DFT results

| Compound | System | Method | Remark | Segregation energy from a substitutional site in bulk Mo (negative if bound) (most stable site) [eV] |
|---|---|---|---|---|
| germanium solute at the Σ5 (310)[001] coincidence-site-lattice symmetric tilt boundary in bcc molybdenum | Γ = 1/0.78 atoms/nm² | PBEsol | the same calculation in r2SCAN missed its lab check | -0.54 |